DFT results

| crystal | space group | method | result |
|---|---|---|---|
| Er3Ir3Ga8 | Immm, No. 71 | DFT-r2SCAN | Ga 4p electron count per atom (filled states) 2.2; centre of gravity of the occupied Ga 4p states with respect to the Fermi energy -3.61 eV |
| CaPbTeO6 | P312, No. 149 | DFT-r2SCAN | E_above_hull 7 meV atom⁻¹; cohesive energy 4.32 eV atom⁻¹; ρ_calc 6.19 g/cm³; formation enthalpy with spin-orbit coupling -1.596 eV atom⁻¹ |
| Ca2BiSbO6 | R3, No. 146 | DFT-r2SCAN | Bi-site V_zz 2.28 ×10²¹ V/m²; η_Q(Bi) 0.00; magnitude of the Bi quadrupole coupling constant 23.3 MHz; highest nuclear quadrupole resonance frequency of bismuth 3.88 MHz; Sb-site V_zz 2.61 ×10²¹ V/m²; η_Q(Sb) 0.00 |
| CsMnSn3O8 | P1, No. 1 | r²SCAN+U | Cs 5p electron count per atom (filled states) 5.9; centroid of the occupied Cs 5p PDOS (E_VBM = 0) -7.34 eV; Mn 3d electron count per atom (filled states) 4.9; centroid of the occupied Mn 3d PDOS (E_VBM = 0) -3.40 eV; Sn 5s electron count per atom (filled states) 0.7; centroid of the occupied Sn 5s PDOS (E_VBM = 0) -7.50 eV |